Simulation summary

Crystal  Case  Functional  Remark  Result
Ge(100)-(2×1) with every dimer capped by one OH and one H, the OH groups aligned on one side of the row  surface O atom (bonded to Ge, and to Zn of the adsorbate; level with the adsorbate-free surface's top heavy atom) beside the adsorbed product of the step O-H* + ZnEt2 → O-ZnEt* + C2H6, coverage 0.78 per nm²  r²SCAN+rVV10  the product may have lower forms  bond length O-Ge 1.75 Å; bond length O-Zn (to the adsorbate) 1.82 Å
gaseous Co(CO)(NO)(NMe3)  name: carbonyl(nitrosyl)(trimethylamine)cobalt  binary-encounter-Bethe (BEB) theory on Hartree-Fock orbitals with an ωB97M-V threshold  not checked against measurements; its ionization threshold is unsure; spin-contaminated  electron-impact ionization rate coefficient (Maxwellian electrons, kT = 2 eV) 4.6e-16 m³/s; electron-impact ionization rate coefficient (Maxwellian electrons, kT = 3 eV) 2.9e-15 m³/s; electron-impact ionization rate coefficient (Maxwellian electrons, kT = 5 eV) 1.8e-14 m³/s; electron-impact ionization rate coefficient (Maxwellian electrons, kT = 10 eV) 9.9e-14 m³/s
In-Zn-O in the amorphous phase (In:Zn at. ratio 1:3)  O atom (bonded to 4 Zn at 1.92 to 2.16 Å), defect-free, quenched sample 5  DFT (r2SCAN)  such values missed their lab check; a learned potential made the glass  quadrupole coupling C_Q of ¹⁷O -2.80 MHz; field-gradient asymmetry η 0.75
reaction Ir(MeCp)(cod)* → Ir(cyclo[CCH2CH2CHCHCH2CH2CH])(MeCp)* + H* on Ir(111) precovered with 5.6 CO per nm²  1.61 nm² cell, cod: 1,5-cyclooctadiene  rev-vdW-DF2  this method missed its lab check on clean surfaces' barriers  activation barrier from the adsorbed reactant 0.65 eV